Relaxed structures from a DFT study of these cases:
- a 2-atom Zn cluster on TiN(111), with a full layer of O in the places of the next N
- a single Zn adatom on TiN(111), with a full layer of O in the places of the next N
- a 3-atom Zn cluster on TiN(111), with a full layer of O in the places of the next N
- a 4-atom Zn cluster on TiN(111), with a full layer of O in the places of the next N
- a 5-atom Zn cluster on TiN(111), with a full layer of O in the places of the next N
- a 6-atom Zn cluster on TiN(111), with a full layer of O in the places of the next N

They can include metastable forms and reference structures, such as a clean host or a free molecule. Learned potentials proposed many of the starting structures, and made any amorphous part.

A slab (N36O24Ti48Zn6), relaxed in r2SCAN+rVV10 with the first 48 atoms held:
114
Lattice="10.3475 0 0 -5.1737 8.9612 0 0 0 27.7" pbc="T T F"
O 1.725 0 2
O 6.898 0 2
O -0.862 1.494 2
O 4.311 1.494 2
O 1.725 2.987 2
O 6.898 2.987 2
O -0.862 4.481 2
O 4.311 4.481 2
O -3.449 5.974 2
O 1.725 5.974 2
O -0.862 7.468 2
O 4.311 7.468 2
Ti 3.449 0 2.95
Ti 8.623 0 2.95
Ti 0.862 1.494 2.95
Ti 6.036 1.494 2.95
Ti -1.725 2.987 2.95
Ti 3.449 2.987 2.95
Ti 0.862 4.481 2.95
Ti 6.036 4.481 2.95
Ti -1.725 5.974 2.95
Ti 3.449 5.974 2.95
Ti -4.312 7.468 2.95
Ti 0.862 7.468 2.95
N 0 0 4.17
N 5.174 0 4.17
N 2.587 1.494 4.17
N 7.761 1.494 4.17
N 0 2.987 4.17
N 5.174 2.987 4.17
N -2.587 4.481 4.17
N 2.587 4.481 4.17
N 0 5.974 4.17
N 5.174 5.974 4.17
N -2.587 7.468 4.17
N 2.587 7.468 4.17
Ti 1.725 0 5.389
Ti 6.898 0 5.389
Ti -0.862 1.494 5.389
Ti 4.311 1.494 5.389
Ti 1.725 2.987 5.389
Ti 6.898 2.987 5.389
Ti -0.862 4.481 5.389
Ti 4.311 4.481 5.389
Ti -3.449 5.974 5.389
Ti 1.725 5.974 5.389
Ti -0.862 7.468 5.389
Ti 4.311 7.468 5.389
N 3.451 0.002 6.611
N 8.618 0.003 6.607
N 0.865 1.497 6.61
N 6.035 1.496 6.612
N 3.448 2.986 6.617
N 8.62 2.989 6.614
N 0.862 4.482 6.615
N 6.035 4.478 6.616
N -1.719 5.973 6.614
N 3.45 5.969 6.613
N -4.309 7.463 6.609
N 0.861 7.464 6.611
Ti 2.584 1.49 7.839
Ti 7.757 1.496 7.84
Ti 0.004 2.983 7.837
Ti -2.588 4.491 7.848
Ti 5.177 5.978 7.836
Ti -2.586 7.463 7.829
Ti 2.59 7.465 7.83
Ti 0.003 8.959 7.842
Ti 5.17 8.958 7.814
Ti 5.172 2.982 7.853
Ti 2.584 4.477 7.853
Ti 0.001 5.975 7.855
N 1.725 0.003 9.044
N -0.865 1.502 9.046
N 4.311 7.454 9.039
N 6.899 0.013 9.051
N 4.311 1.506 9.072
N 1.732 2.991 9.078
N 6.9 2.98 9.074
N -0.86 4.496 9.079
N 4.309 4.467 9.079
N 1.718 5.963 9.065
N 6.9 5.967 9.067
N -0.868 7.457 9.061
Ti 0.835 1.515 10.232
Ti 3.413 5.951 10.235
Ti -4.302 7.48 10.189
Ti 0.88 7.499 10.207
Ti 3.47 8.936 10.18
Ti -1.666 8.957 10.224
Ti 6.004 1.489 10.294
Ti -1.722 3.038 10.259
Ti 3.441 2.986 10.332
Ti 0.861 4.448 10.3
Ti 6.05 4.439 10.278
Ti -1.756 5.988 10.3
O -0.017 2.963 11.278
O 5.171 2.982 11.279
O -2.592 4.492 11.276
O 2.581 4.493 11.287
O 5.189 5.962 11.332
O 2.621 7.487 11.334
O 0.013 8.941 11.282
O 5.173 8.96 11.305
O 2.547 1.403 11.364
O 7.784 1.502 11.351
O -0.002 5.991 11.371
O -2.62 7.548 11.354
Zn 1.915 0.05 12.736
Zn 8.5 1.041 13.028
Zn 4.913 6.4 13.14
Zn 0.629 6.585 13.093
Zn 2.736 7.544 13.508
Zn 5.099 8.676 13.957

A slab (N36O24Ti48Zn6), relaxed in r2SCAN+rVV10 with the first 48 atoms held:
114
Lattice="10.3475 0 0 -5.1737 8.9612 0 0 0 27.7" pbc="T T F"
O 1.725 0 2
O 6.898 0 2
O -0.862 1.494 2
O 4.311 1.494 2
O 1.725 2.987 2
O 6.898 2.987 2
O -0.862 4.481 2
O 4.311 4.481 2
O -3.449 5.974 2
O 1.725 5.974 2
O -0.862 7.468 2
O 4.311 7.468 2
Ti 3.449 0 2.95
Ti 8.623 0 2.95
Ti 0.862 1.494 2.95
Ti 6.036 1.494 2.95
Ti -1.725 2.987 2.95
Ti 3.449 2.987 2.95
Ti 0.862 4.481 2.95
Ti 6.036 4.481 2.95
Ti -1.725 5.974 2.95
Ti 3.449 5.974 2.95
Ti -4.312 7.468 2.95
Ti 0.862 7.468 2.95
N 0 0 4.17
N 5.174 0 4.17
N 2.587 1.494 4.17
N 7.761 1.494 4.17
N 0 2.987 4.17
N 5.174 2.987 4.17
N -2.587 4.481 4.17
N 2.587 4.481 4.17
N 0 5.974 4.17
N 5.174 5.974 4.17
N -2.587 7.468 4.17
N 2.587 7.468 4.17
Ti 1.725 0 5.389
Ti 6.898 0 5.389
Ti -0.862 1.494 5.389
Ti 4.311 1.494 5.389
Ti 1.725 2.987 5.389
Ti 6.898 2.987 5.389
Ti -0.862 4.481 5.389
Ti 4.311 4.481 5.389
Ti -3.449 5.974 5.389
Ti 1.725 5.974 5.389
Ti -0.862 7.468 5.389
Ti 4.311 7.468 5.389
N 0.855 1.494 6.609
N 6.039 1.495 6.614
N -1.728 2.994 6.612
N 3.453 2.991 6.609
N 0.865 4.485 6.612
N 6.038 4.483 6.617
N -1.728 5.972 6.614
N 3.45 5.975 6.619
N 0.868 7.467 6.612
N 6.03 7.463 6.616
N -1.721 8.956 6.604
N 3.447 8.96 6.617
Ti 0.005 0.002 7.834
Ti 2.584 1.486 7.805
Ti -0.007 2.993 7.827
Ti 5.17 2.997 7.838
Ti 2.594 4.473 7.839
Ti -0.003 5.979 7.845
Ti -2.591 7.477 7.832
Ti 0.003 8.957 7.831
Ti 7.771 1.503 7.851
Ti 7.757 4.479 7.862
Ti 5.17 5.962 7.872
Ti 2.588 7.467 7.863
N 4.316 1.496 9.034
N 1.723 2.997 9.032
N -3.459 8.95 9.041
N 9.477 1.493 9.066
N 6.911 3.003 9.08
N -0.868 4.471 9.062
N 4.313 4.492 9.085
N 1.731 5.987 9.082
N 6.888 5.964 9.075
N -0.847 7.477 9.055
N 4.304 7.462 9.089
N 1.727 8.948 9.067
Ti 3.432 0 10.186
Ti 0.872 1.506 10.165
Ti 6.1 1.495 10.21
Ti 3.459 2.994 10.202
Ti 0.829 4.535 10.235
Ti -1.712 5.995 10.204
Ti -1.7 2.978 10.306
Ti 6.016 4.46 10.312
Ti 3.448 5.962 10.338
Ti 6.022 7.426 10.257
Ti 0.858 7.471 10.329
Ti 3.418 8.953 10.296
O 5.146 0.066 11.331
O 2.589 1.496 11.284
O 7.772 1.497 11.274
O 0.08 2.997 11.341
O -0.023 5.98 11.281
O 5.183 5.967 11.294
O -2.584 7.515 11.326
O 2.578 7.471 11.28
O 0.006 0.024 11.353
O 5.136 2.882 11.367
O 2.522 4.387 11.363
O -2.563 4.496 11.381
Zn 4.588 1.425 12.731
Zn 1.636 3.123 12.773
Zn 0.653 0.368 13.108
Zn -2.241 5.405 13.109
Zn -2.441 7.774 13.411
Zn 2.625 1.292 14.001

A slab (N36O24Ti48Zn6), relaxed in r2SCAN+rVV10 with the first 48 atoms held:
114
Lattice="10.3475 0 0 -5.1737 8.9612 0 0 0 27.7" pbc="T T F"
O 1.725 0 2
O 6.898 0 2
O -0.862 1.494 2
O 4.311 1.494 2
O 1.725 2.987 2
O 6.898 2.987 2
O -0.862 4.481 2
O 4.311 4.481 2
O -3.449 5.974 2
O 1.725 5.974 2
O -0.862 7.468 2
O 4.311 7.468 2
Ti 3.449 0 2.95
Ti 8.623 0 2.95
Ti 0.862 1.494 2.95
Ti 6.036 1.494 2.95
Ti -1.725 2.987 2.95
Ti 3.449 2.987 2.95
Ti 0.862 4.481 2.95
Ti 6.036 4.481 2.95
Ti -1.725 5.974 2.95
Ti 3.449 5.974 2.95
Ti -4.312 7.468 2.95
Ti 0.862 7.468 2.95
N 0 0 4.17
N 5.174 0 4.17
N 2.587 1.494 4.17
N 7.761 1.494 4.17
N 0 2.987 4.17
N 5.174 2.987 4.17
N -2.587 4.481 4.17
N 2.587 4.481 4.17
N 0 5.974 4.17
N 5.174 5.974 4.17
N -2.587 7.468 4.17
N 2.587 7.468 4.17
Ti 1.725 0 5.389
Ti 6.898 0 5.389
Ti -0.862 1.494 5.389
Ti 4.311 1.494 5.389
Ti 1.725 2.987 5.389
Ti 6.898 2.987 5.389
Ti -0.862 4.481 5.389
Ti 4.311 4.481 5.389
Ti -3.449 5.974 5.389
Ti 1.725 5.974 5.389
Ti -0.862 7.468 5.389
Ti 4.311 7.468 5.389
N 3.447 0.006 6.614
N 0.865 1.495 6.613
N 6.035 1.491 6.616
N 3.447 2.986 6.615
N 8.623 2.982 6.607
N 0.867 4.484 6.614
N 6.032 4.481 6.611
N -1.723 5.979 6.609
N 3.45 5.974 6.617
N 0.864 7.468 6.617
N 6.033 7.469 6.612
N 3.448 8.959 6.613
Ti 0.001 0.003 7.845
Ti 7.76 1.49 7.839
Ti -0.003 2.994 7.832
Ti 5.173 2.994 7.84
Ti -2.579 4.478 7.814
Ti -0.009 5.973 7.838
Ti 5.176 5.972 7.84
Ti -2.585 7.474 7.829
Ti -0.009 8.955 7.849
Ti 2.586 1.494 7.857
Ti 2.593 4.479 7.856
Ti 2.59 7.469 7.855
N 6.892 2.98 9.046
N -0.85 4.488 9.04
N 6.894 5.974 9.043
N 1.736 0.002 9.062
N 6.904 0.005 9.075
N 4.297 1.488 9.08
N 9.473 1.488 9.053
N 1.736 2.987 9.066
N 4.304 4.486 9.079
N 1.737 5.979 9.079
N -0.857 7.473 9.068
N 4.3 7.462 9.074
Ti 0.831 1.494 10.21
Ti -1.715 3.02 10.18
Ti 6.027 4.446 10.232
Ti 0.902 4.465 10.236
Ti -1.739 5.975 10.185
Ti -4.337 7.523 10.226
Ti 5.988 1.468 10.26
Ti 3.477 3.005 10.297
Ti 3.459 5.967 10.33
Ti 0.893 7.501 10.281
Ti -1.725 8.927 10.299
Ti 3.467 8.937 10.298
O 0.01 0.022 11.282
O 7.739 1.514 11.35
O -0.036 3.009 11.336
O 5.207 2.983 11.283
O -2.587 4.481 11.306
O 2.58 4.47 11.288
O 0.001 5.994 11.333
O 2.591 7.47 11.279
O -0.007 8.95 11.277
O 2.575 1.484 11.371
O 5.273 5.985 11.365
O -2.64 7.398 11.357
Zn 6.766 6.109 12.734
Zn 7.709 2.393 13.017
Zn 1.763 1.737 13.109
Zn -0.291 5.555 13.14
Zn -0.149 3.074 13.469
Zn -2.315 4.55 13.977

A slab (N36O24Ti48Zn6), relaxed in RPBE with the first 48 atoms held:
114
Lattice="10.3475 0 0 -5.1737 8.9612 0 0 0 27.7" pbc="T T F"
O 1.725 0 2
O 6.898 0 2
O -0.862 1.494 2
O 4.311 1.494 2
O 1.725 2.987 2
O 6.898 2.987 2
O -0.862 4.481 2
O 4.311 4.481 2
O -3.449 5.974 2
O 1.725 5.974 2
O -0.862 7.468 2
O 4.311 7.468 2
Ti 3.449 0 2.95
Ti 8.623 0 2.95
Ti 0.862 1.494 2.95
Ti 6.036 1.494 2.95
Ti -1.725 2.987 2.95
Ti 3.449 2.987 2.95
Ti 0.862 4.481 2.95
Ti 6.036 4.481 2.95
Ti -1.725 5.974 2.95
Ti 3.449 5.974 2.95
Ti -4.312 7.468 2.95
Ti 0.862 7.468 2.95
N 0 0 4.17
N 5.174 0 4.17
N 2.587 1.494 4.17
N 7.761 1.494 4.17
N 0 2.987 4.17
N 5.174 2.987 4.17
N -2.587 4.481 4.17
N 2.587 4.481 4.17
N 0 5.974 4.17
N 5.174 5.974 4.17
N -2.587 7.468 4.17
N 2.587 7.468 4.17
Ti 1.725 0 5.389
Ti 6.898 0 5.389
Ti -0.862 1.494 5.389
Ti 4.311 1.494 5.389
Ti 1.725 2.987 5.389
Ti 6.898 2.987 5.389
Ti -0.862 4.481 5.389
Ti 4.311 4.481 5.389
Ti -3.449 5.974 5.389
Ti 1.725 5.974 5.389
Ti -0.862 7.468 5.389
Ti 4.311 7.468 5.389
N 3.449 0 6.64
N 0.862 1.494 6.64
N 6.038 1.494 6.643
N -1.723 2.989 6.643
N 3.449 2.988 6.64
N 0.861 4.482 6.643
N 6.037 4.479 6.643
N -1.727 5.974 6.643
N 3.447 5.974 6.643
N 0.863 7.47 6.643
N 6.035 7.466 6.643
N 3.45 8.96 6.643
Ti 0.005 0.001 7.879
Ti 5.17 0.004 7.879
Ti 2.587 1.494 7.883
Ti 7.764 1.493 7.881
Ti 0.005 2.986 7.879
Ti 5.17 2.983 7.878
Ti -2.587 4.48 7.893
Ti 2.585 4.476 7.879
Ti -0.002 5.977 7.881
Ti 5.172 5.971 7.881
Ti -2.589 7.472 7.879
Ti 2.587 7.468 7.893
N 4.317 1.494 9.126
N 9.482 1.494 9.138
N 1.722 2.992 9.126
N 6.897 2.99 9.136
N -0.864 4.478 9.136
N 4.313 4.483 9.138
N -3.446 5.974 9.136
N 1.728 5.975 9.136
N -0.861 7.465 9.138
N 4.309 7.47 9.136
N -3.452 8.956 9.126
N 1.723 8.958 9.136
Ti 3.441 0.015 10.333
Ti 0.879 1.494 10.333
Ti 6.057 1.494 10.345
Ti 3.441 2.973 10.333
Ti 0.852 4.499 10.346
Ti 6.025 7.45 10.346
Ti 8.617 0.002 10.386
Ti 8.617 2.987 10.388
Ti 6.038 4.487 10.387
Ti -1.721 5.971 10.386
Ti 3.453 5.979 10.387
Ti 0.864 7.463 10.387
O 0.003 0.001 11.425
O 5.171 0.003 11.425
O 2.587 1.494 11.386
O 7.767 1.494 11.376
O 0.003 2.986 11.425
O 5.171 2.985 11.425
O -2.587 4.48 11.377
O 2.586 4.477 11.425
O -0.003 5.98 11.376
O 5.17 5.968 11.376
O -2.588 7.471 11.425
O 2.587 7.468 11.377
Zn 0.385 0.223 13.674
Zn 4.788 0.222 13.674
Zn 0.385 2.764 13.675
Zn 4.788 2.765 13.674
Zn 2.588 4.036 13.674
Zn -2.586 7.913 13.675

A slab (N36O24Ti48Zn6), relaxed in PBEsol with the first 48 atoms held:
114
Lattice="10.3475 0 0 -5.1737 8.9612 0 0 0 27.7" pbc="T T F"
O 1.725 0 2
O 6.898 0 2
O -0.862 1.494 2
O 4.311 1.494 2
O 1.725 2.987 2
O 6.898 2.987 2
O -0.862 4.481 2
O 4.311 4.481 2
O -3.449 5.974 2
O 1.725 5.974 2
O -0.862 7.468 2
O 4.311 7.468 2
Ti 3.449 0 2.95
Ti 8.623 0 2.95
Ti 0.862 1.494 2.95
Ti 6.036 1.494 2.95
Ti -1.725 2.987 2.95
Ti 3.449 2.987 2.95
Ti 0.862 4.481 2.95
Ti 6.036 4.481 2.95
Ti -1.725 5.974 2.95
Ti 3.449 5.974 2.95
Ti -4.312 7.468 2.95
Ti 0.862 7.468 2.95
N 0 0 4.17
N 5.174 0 4.17
N 2.587 1.494 4.17
N 7.761 1.494 4.17
N 0 2.987 4.17
N 5.174 2.987 4.17
N -2.587 4.481 4.17
N 2.587 4.481 4.17
N 0 5.974 4.17
N 5.174 5.974 4.17
N -2.587 7.468 4.17
N 2.587 7.468 4.17
Ti 1.725 0 5.389
Ti 6.898 0 5.389
Ti -0.862 1.494 5.389
Ti 4.311 1.494 5.389
Ti 1.725 2.987 5.389
Ti 6.898 2.987 5.389
Ti -0.862 4.481 5.389
Ti 4.311 4.481 5.389
Ti -3.449 5.974 5.389
Ti 1.725 5.974 5.389
Ti -0.862 7.468 5.389
Ti 4.311 7.468 5.389
N 3.449 0 6.593
N 0.862 1.494 6.593
N 6.038 1.494 6.596
N -1.724 2.989 6.598
N 3.449 2.988 6.592
N 0.861 4.483 6.596
N 6.037 4.479 6.598
N -1.727 5.974 6.598
N 3.447 5.974 6.598
N 0.864 7.47 6.598
N 6.035 7.466 6.596
N 3.45 8.959 6.598
Ti 0.005 0 7.803
Ti 5.171 0.004 7.803
Ti 2.587 1.494 7.804
Ti 7.763 1.494 7.804
Ti 0.005 2.987 7.803
Ti 5.171 2.984 7.802
Ti -2.587 4.481 7.817
Ti 2.585 4.476 7.803
Ti -0.001 5.976 7.804
Ti 5.173 5.973 7.805
Ti -2.589 7.472 7.803
Ti 2.587 7.468 7.817
N 4.319 1.494 9.016
N 9.478 1.494 9.029
N 1.721 2.995 9.016
N 6.898 2.991 9.03
N -0.865 4.479 9.03
N 4.315 4.487 9.029
N -3.445 5.973 9.03
N 1.728 5.976 9.03
N -0.858 7.462 9.029
N 4.309 7.471 9.03
N -3.453 8.955 9.016
N 1.724 8.958 9.03
Ti 3.44 0.018 10.185
Ti 0.883 1.495 10.184
Ti 6.062 1.495 10.207
Ti 3.44 2.972 10.185
Ti 0.851 4.504 10.207
Ti 6.024 7.448 10.207
Ti 8.616 0.003 10.252
Ti 8.616 2.988 10.254
Ti 6.04 4.49 10.252
Ti -1.719 5.971 10.251
Ti 3.455 5.982 10.253
Ti 0.865 7.462 10.253
O 2.587 1.494 11.229
O 7.769 1.494 11.212
O -2.586 4.481 11.21
O -0.003 5.982 11.212
O 5.17 5.968 11.212
O 2.587 7.468 11.209
O 0.005 0.004 11.255
O 5.169 0.003 11.255
O 0.005 2.985 11.255
O 5.169 2.985 11.255
O 2.587 4.476 11.255
O -2.587 7.474 11.255
Zn 0.457 0.264 13.347
Zn 4.716 0.265 13.348
Zn 0.458 2.723 13.348
Zn 4.717 2.724 13.348
Zn 2.588 3.953 13.348
Zn -2.586 7.996 13.348

A slab (N36O24Ti48Zn6), relaxed in RPBE with the first 48 atoms held:
114
Lattice="10.3475 0 0 -5.1737 8.9612 0 0 0 27.7" pbc="T T F"
O 1.725 0 2
O 6.898 0 2
O -0.862 1.494 2
O 4.311 1.494 2
O 1.725 2.987 2
O 6.898 2.987 2
O -0.862 4.481 2
O 4.311 4.481 2
O -3.449 5.974 2
O 1.725 5.974 2
O -0.862 7.468 2
O 4.311 7.468 2
Ti 3.449 0 2.95
Ti 8.623 0 2.95
Ti 0.862 1.494 2.95
Ti 6.036 1.494 2.95
Ti -1.725 2.987 2.95
Ti 3.449 2.987 2.95
Ti 0.862 4.481 2.95
Ti 6.036 4.481 2.95
Ti -1.725 5.974 2.95
Ti 3.449 5.974 2.95
Ti -4.312 7.468 2.95
Ti 0.862 7.468 2.95
N 0 0 4.17
N 5.174 0 4.17
N 2.587 1.494 4.17
N 7.761 1.494 4.17
N 0 2.987 4.17
N 5.174 2.987 4.17
N -2.587 4.481 4.17
N 2.587 4.481 4.17
N 0 5.974 4.17
N 5.174 5.974 4.17
N -2.587 7.468 4.17
N 2.587 7.468 4.17
Ti 1.725 0 5.389
Ti 6.898 0 5.389
Ti -0.862 1.494 5.389
Ti 4.311 1.494 5.389
Ti 1.725 2.987 5.389
Ti 6.898 2.987 5.389
Ti -0.862 4.481 5.389
Ti 4.311 4.481 5.389
Ti -3.449 5.974 5.389
Ti 1.725 5.974 5.389
Ti -0.862 7.468 5.389
Ti 4.311 7.468 5.389
N 0.856 1.494 6.642
N 6.039 1.494 6.646
N -1.727 2.993 6.645
N 3.452 2.99 6.641
N 0.864 4.484 6.644
N 6.038 4.483 6.648
N -1.728 5.973 6.646
N 3.45 5.975 6.65
N 0.867 7.467 6.644
N 6.032 7.464 6.648
N -1.723 8.956 6.639
N 3.448 8.96 6.649
Ti 0.005 0 7.887
Ti 2.585 1.487 7.863
Ti 7.771 1.502 7.901
Ti -0.006 2.992 7.882
Ti 5.171 2.994 7.888
Ti 2.592 4.474 7.889
Ti 7.757 4.48 7.913
Ti -0.004 5.98 7.898
Ti 5.172 5.965 7.921
Ti -2.591 7.475 7.889
Ti 2.589 7.467 7.913
Ti 0 8.958 7.883
N 4.315 1.493 9.11
N 9.481 1.493 9.139
N 1.723 2.994 9.107
N 6.91 3.001 9.148
N -0.87 4.475 9.136
N -0.851 7.474 9.131
N 1.728 8.948 9.137
N -3.457 8.953 9.12
N 4.313 4.489 9.154
N 1.732 5.987 9.151
N 6.888 5.964 9.15
N 4.306 7.461 9.161
Ti 0.871 1.507 10.276
Ti 6.089 1.496 10.299
Ti 3.455 2.987 10.304
Ti 0.836 4.526 10.322
Ti -1.714 5.991 10.316
Ti -1.74 8.958 10.294
Ti -1.708 2.978 10.392
Ti 6.021 4.466 10.398
Ti 3.45 5.969 10.423
Ti 6.025 7.429 10.353
Ti 0.861 7.465 10.415
Ti 3.421 8.957 10.384
O 2.59 1.499 11.413
O 7.769 1.497 11.394
O -0.012 5.979 11.399
O 5.178 5.966 11.413
O 2.58 7.471 11.402
O 0.002 0.023 11.485
O 5.154 0.061 11.459
O 5.142 2.894 11.486
O 0.068 2.999 11.463
O 2.531 4.404 11.48
O -2.571 4.486 11.506
O -2.585 7.506 11.459
Zn 4.638 1.419 12.95
Zn 1.614 3.187 13.005
Zn 0.568 0.344 13.338
Zn -2.294 5.288 13.375
Zn -2.459 7.725 13.676
Zn 2.621 1.316 14.286

A slab (N36O24Ti48Zn6), relaxed in PBEsol with the first 48 atoms held:
114
Lattice="10.3475 0 0 -5.1737 8.9612 0 0 0 27.7" pbc="T T F"
O 1.725 0 2
O 6.898 0 2
O -0.862 1.494 2
O 4.311 1.494 2
O 1.725 2.987 2
O 6.898 2.987 2
O -0.862 4.481 2
O 4.311 4.481 2
O -3.449 5.974 2
O 1.725 5.974 2
O -0.862 7.468 2
O 4.311 7.468 2
Ti 3.449 0 2.95
Ti 8.623 0 2.95
Ti 0.862 1.494 2.95
Ti 6.036 1.494 2.95
Ti -1.725 2.987 2.95
Ti 3.449 2.987 2.95
Ti 0.862 4.481 2.95
Ti 6.036 4.481 2.95
Ti -1.725 5.974 2.95
Ti 3.449 5.974 2.95
Ti -4.312 7.468 2.95
Ti 0.862 7.468 2.95
N 0 0 4.17
N 5.174 0 4.17
N 2.587 1.494 4.17
N 7.761 1.494 4.17
N 0 2.987 4.17
N 5.174 2.987 4.17
N -2.587 4.481 4.17
N 2.587 4.481 4.17
N 0 5.974 4.17
N 5.174 5.974 4.17
N -2.587 7.468 4.17
N 2.587 7.468 4.17
Ti 1.725 0 5.389
Ti 6.898 0 5.389
Ti -0.862 1.494 5.389
Ti 4.311 1.494 5.389
Ti 1.725 2.987 5.389
Ti 6.898 2.987 5.389
Ti -0.862 4.481 5.389
Ti 4.311 4.481 5.389
Ti -3.449 5.974 5.389
Ti 1.725 5.974 5.389
Ti -0.862 7.468 5.389
Ti 4.311 7.468 5.389
N 0.855 1.494 6.595
N 6.039 1.495 6.601
N -1.728 2.994 6.599
N 3.453 2.991 6.596
N 0.865 4.485 6.599
N 6.038 4.483 6.603
N -1.728 5.972 6.601
N 3.45 5.975 6.605
N 0.868 7.467 6.598
N 6.03 7.463 6.603
N -1.721 8.956 6.592
N 3.448 8.96 6.604
Ti 0.005 0.002 7.813
Ti 2.584 1.487 7.784
Ti 7.772 1.503 7.828
Ti -0.007 2.993 7.806
Ti 5.17 2.997 7.816
Ti 2.594 4.474 7.817
Ti 7.757 4.479 7.84
Ti -0.003 5.979 7.822
Ti 5.17 5.962 7.848
Ti -2.591 7.476 7.811
Ti 2.588 7.466 7.84
Ti 0.002 8.957 7.809
N 4.316 1.495 9
N 9.478 1.493 9.033
N 1.723 2.996 8.999
N 6.911 3.003 9.045
N -0.868 4.473 9.029
N 1.731 5.986 9.047
N 6.887 5.963 9.042
N -0.848 7.476 9.021
N 1.727 8.948 9.032
N -3.459 8.951 9.008
N 4.313 4.49 9.051
N 4.304 7.46 9.055
Ti 3.433 -0.001 10.143
Ti 0.871 1.507 10.125
Ti 6.098 1.495 10.166
Ti 3.457 2.992 10.16
Ti 0.83 4.533 10.192
Ti -1.712 5.995 10.164
Ti 6.022 7.426 10.213
Ti 3.417 8.953 10.25
Ti -1.703 2.978 10.261
Ti 6.016 4.462 10.267
Ti 3.448 5.963 10.291
Ti 0.859 7.468 10.281
O 2.589 1.493 11.242
O 7.771 1.497 11.228
O -0.02 5.98 11.237
O 5.181 5.967 11.247
O 2.578 7.47 11.233
O 0.002 0.022 11.31
O 5.15 0.061 11.287
O 5.137 2.887 11.322
O 0.075 2.997 11.297
O 2.525 4.391 11.319
O -2.566 4.493 11.339
O -2.584 7.516 11.281
Zn 4.589 1.424 12.681
Zn 1.634 3.122 12.726
Zn 0.66 0.371 13.061
Zn -2.235 5.417 13.062
Zn -2.438 7.782 13.369
Zn 2.63 1.298 13.956
